Computed values

reaction 2 NiCp2(g) + 3 Al(CH3)3(g) + 13/2 H2(g) → Ni2Al3(s) + 4 CpH(g) + 9 CH4(g)
functional: CCSD(T) with measured sublimation enthalpies and rev-vdW-DF2's formation energy of the solid
heat of reaction at 298 K (ΔH): -8.62 eV

reaction NiCp2(g) + 20 N2O(g) → Ni(s) + 10 CO2(g) + 5 H2(g) + 20 N2(g)
functional: ωB97M(2) with measured sublimation enthalpies
remark: the same calculation in ωB97M-V missed its lab check
heat of reaction at 298 K (ΔH): -60.41 eV

the reaction MoH2Cp2(g) + 9 O2(g) → Mo(s) + 8 CO2(g) + 2 CO(g) + 6 H2(g)
functional: ωB97M(2) with measured sublimation enthalpies
remark: the same calculation in ωB97M-V missed its lab check
heat of reaction at 298 K (ΔH): -36.79 eV

the reaction 5 Ni(CH2CHCH2)Cp(g) + 13 Al(C2H5)3(g) → Ni5Al3(s) + 5 Al(C2H5)2Cp(g) + 5 Al(CH2CHCH2)(C2H5)2(g) + 19 C2H4(g) + 19/2 H2(g)
functional: ωB97M(2) with measured sublimation enthalpies and rev-vdW-DF2's formation energy of the solid
remark: the same calculation in ωB97M-V missed its lab check
heat of reaction at 298 K (ΔH): 13.65 eV